Simulation summary

Q: What does r2SCAN give for As2BaCdO7 [P-1]?
A: The mean Bader basin volume (Ba) is 23.9 Å³, the mean Bader basin volume (Cd) is 14.7 Å³, the mean Bader basin volume (As) is 7.8 Å³ and the mean Bader basin volume (O) is 15.3 Å³.

Task: estimate the r2SCAN result for Mg8RhIr2 intermetallic [Immm].
Answer: states at Fermi level with spin-orbit coupling 0.39 per eV per atom and cohesive energy with spin-orbit coupling 3.20 eV/atom

Q: What does r2SCAN+rVV10 give for the bismuth selenide Bi3Se4 [C2/m]?
A: The interband ε2 (3 eV) is 19 and the interband ε2 (5 eV) is 7.7.

Q: What does r2SCAN give for BaPt3Ga5 [Cmcm]?
A: The resistivity times mean free path along worst axis is 46.1 ×10⁻¹⁶ Ω m².

Q: What does r2SCAN+U give for the bismuth uranium titanium oxide BiUTiO6 [P-31c]?
A: The hole mass (in the ab plane) is 35 m_e and the hole mass (along c) is 38 m_e.

Q: What does r2SCAN give for BiFO2Sr [P2_1/m]?
A: The elastic constant (C11) is 55.2 GPa, the elastic constant (C12) is 37.7 GPa, the elastic constant (C13) is 26.6 GPa, the elastic constant (C22) is 106 GPa, the elastic constant (C23) is 38.1 GPa and the elastic constant (C33) is 81.3 GPa.

Task: estimate the r2SCAN result for Ra2Au intermetallic [Pnnm].
Answer: formation energy -0.5 eV per atom

Q: What does r2SCAN give for the scandium iron tin carbide Sc2FeSnC [P4/mmm]?
A: The bulk modulus is 111 GPa.